{"formula": "zinc-blende InP", "sg": "F-43m", "case": "+1.5% uniaxial strain along [110], other dimensions held", "experimental value": "unstrained InP (F-43m): band gap 1.35 eV (300 K)", "xc": "HSE06@PBE", "calculated band gap Eg [eV]": 1.12}
{"formula": "C2SiTi", "sg": "P3m1", "case": "+1.2% isotropic strain within the (0001) plane", "xc": "DFT (r2SCAN)", "calculated band gap Eg [eV]": 1.48}
{"formula": "Cu4RbS3", "sg": "P4/mmm", "case": "applied [110]–[001] shear of +1.8%", "xc": "DFT (LDA)", "calculated band gap Eg [eV]": 0.00}
{"formula": "Ge3Si7", "sg": "Cm", "experimental value": "Si0.7Ge0.3 (alloy, amorphous): optical gap 1.5 eV (film, hydrogenated (a-SiGe:H), Tauc plot)", "xc": "HSE06@PBE", "calculated band gap Eg [eV]": 0.99}